Computed values

| Crystal | Method | Result |
|---|---|---|
| H3C–Si–Si(O)–Cl surface dimer under −1% strain | r2SCAN ΔSCF with a full core hole | Si 2p chemical shift for the left atom 0.17 eV; Si 2p XPS shift of the right-hand atom 1.29 eV |
| HS–Si–Si(O)(O)–CH3 dimer structure (applied strain: −0.5%) | r2SCAN ΔSCF with a full core hole | Si 2p chemical shift for the left atom 0.74 eV |
| HO–Si(O)(O)–Si–CH3 dimer reconstruction | VASP (PBE, half hole) | Si 2p chemical shift for the left atom 2.85 eV; Si 2p XPS shift of the right-hand atom 0.54 eV |
| dimerized H2N–Si(NH)–Si–SH surface strained by +1% | r2SCAN ΔSCF with a full core hole | Si 2p chemical shift for the left atom 0.86 eV; Si 2p XPS shift of the right-hand atom 0.66 eV |
| F–Si–Si–H dimers at −1% strain | VASP (PBE, initial state) | Si 2p chemical shift for the left atom 0.75 eV; Si 2p XPS shift of the right-hand atom -0.08 eV |
| Cl-terminated Si dimer (one Cl per Si atom) at a strain of +1.5% | Quantum ESPRESSO (PBE, equivalent core) | Si 2p chemical shift for the left atom 0.67 eV; Si 2p XPS shift of the right-hand atom 0.67 eV |
| H–Si–O–Si(O)–PH2 dimer under −1% strain | Quantum ESPRESSO (PBE, equivalent core) | Si 2p chemical shift for the left atom 1.26 eV; Si 2p XPS shift of the right-hand atom 1.74 eV |
| H3CO–Si(O)–Si–NH2 dimer reconstruction | VASP (PBE, initial state) | Si 2p chemical shift for the left atom 0.70 eV; Si 2p XPS shift of the right-hand atom 0.18 eV |